First-principles data

## KCdB3O6 in C2/c
the study of doping limits (r2SCAN, against HSE06's band edges) results
p-type doping limit relative to the valence band maximum: 1.74 eV

## (110) chalcopyrite zinc tin arsenide surface
RPBE results
remark: relaxed again to a volume 9% larger than its try's
RPBE-calculated carbon adsorption energy ΔE_C*: 4.05 eV

## La6Sn3O2 in I4/mmm
r²SCAN results
magnetization M: 0.00 μB per atom

## In2SnO5 in Pnma
the study of doping limits (r2SCAN, against HSE06's band edges) results
n-type doping limit below the conduction band minimum: -1.07 eV
p-type doping limit relative to the valence band maximum: 2.14 eV